DFT results

r2SCAN+rVV10 gives orthorhombic LiCaGe2 [Pnma] a magnetic moment of 0.00 Bohr magnetons per atom.
r²SCAN gives tetragonal InSn2I5 [I4/mcm] a valence-band DOS effective mass of 2.51 m₀, an energy separation between the highest and second-highest valence bands at the VBM k-point of 0.22 eV, a smallest energy separation to the next band among states near the valence band maximum of 0.06 eV, a mean effective mass ratio max(me*, mh*)/min(me*, mh*) of 2.78 and an average effective mass of the heavier carrier of 0.89 m₀.
r²SCAN predicts that Ca2Mo3N7 [P-421m] has a density of 4.21 g cm⁻³, a formation energy ΔEcp relative to the most competing phases of 85 meV/atom, a cohesive energy per atom of 5.30 eV per atom and a DOS(EF) of 0.31 per eV per atom.
r2SCAN+rVV10 gives trigonal WS2 [P31m] a magnetic moment of 0.00 Bohr magnetons per atom.